Computed values

[rev-vdW-DF2] AlClI2 adsorbed on the Al-terminated NiAl(100) surface (remark: some starts fell apart, so it may be short-lived): zero-point energy change on adsorption = 0.01 eV, net Bader charge on the adsorbate = -1.26 e, work function change on adsorption (one adsorbate per 1.0 nm²) = 0.53 eV, highest harmonic wavenumber of the adsorbate = 507 cm-1
[rev-vdW-DF2] RuF4* on Al/Ru-terminated RuAl(110) (remark: some starts fell apart, so it may be short-lived): zero-point energy change on adsorption = 0.02 eV, net Bader charge on the adsorbate = -2.22 e, work function change on adsorption (one adsorbate per 1.01 nm²) = 0.22 eV, highest harmonic wavenumber of the adsorbate = 399 cm-1
[rev-vdW-DF2] HCl adsorbed on Al-terminated Ni2Al3(10-11) (remark: some starts fell apart, so it may be short-lived): zero-point energy change on adsorption = 0.01 eV, net Bader charge on the adsorbate = -0.13 e, work function change on adsorption (one adsorbate per 1.21 nm²) = 0.04 eV, highest harmonic wavenumber of the adsorbate = 2227 cm-1
[rev-vdW-DF2] CH3NCH2 adsorbed on the ZrAl3(110) surface, D0₂₃ structure, Al-terminated: zero-point energy change on adsorption = 0.04 eV, net Bader charge on the adsorbate = -1.50 e, work function change on adsorption (one adsorbate per 1.47 nm²) = -0.10 eV, highest harmonic wavenumber of the adsorbate = 2957 cm-1
[rev-vdW-DF2] MoO2(acac)2 adsorbed on Mo(111), acac: acetylacetonate (remark: some starts fell apart, so it may be short-lived): zero-point energy change on adsorption = -0.14 eV
[rev-vdW-DF2] O2 adsorbed on Ir(100): zero-point energy change on adsorption = 0.05 eV, net Bader charge on the adsorbate = -0.67 e, work function change on adsorption (one adsorbate per 1.19 nm²) = 0.15 eV, highest harmonic wavenumber of the adsorbate = 688 cm-1
[rev-vdW-DF2] SiH4 adsorbed on Si-terminated HfSi(210) (axes b < c < a): zero-point energy change on adsorption = 0.05 eV, net Bader charge on the adsorbate = -0.58 e, work function change on adsorption (one adsorbate per 1.07 nm²) = 0.20 eV, highest harmonic wavenumber of the adsorbate = 2121 cm-1
[rev-vdW-DF2] Rh(100) with adsorbed SiCl4: zero-point energy change on adsorption = 0.01 eV, net Bader charge on the adsorbate = 0.01 e, work function change on adsorption (one adsorbate per 1.16 nm²) = -0.73 eV, highest harmonic wavenumber of the adsorbate = 592 cm-1
[rev-vdW-DF2] CF2CCHCCF on θ-CuAl2(101), Al/Cu termination: zero-point energy change on adsorption = 0 eV, net Bader charge on the adsorbate = -2.79 e, work function change on adsorption (one adsorbate per 1.41 nm²) = 0.57 eV, highest harmonic wavenumber of the adsorbate = 2997 cm-1
[rev-vdW-DF2] PH3 adsorbed on Si-terminated hexagonal MoSi2(10-11): zero-point energy change on adsorption = 0.11 eV, net Bader charge on the adsorbate = -0.01 e, work function change on adsorption (one adsorbate per 1.07 nm²) = -0.43 eV, highest harmonic wavenumber of the adsorbate = 2322 cm-1
[rev-vdW-DF2] Ni(iPr-dad)2 adsorbed on Ni(111), iPr-dad: 1,4-diisopropyl-1,4-diazabutadiene: zero-point energy change on adsorption = -0.05 eV, net Bader charge on the adsorbate = -0.50 e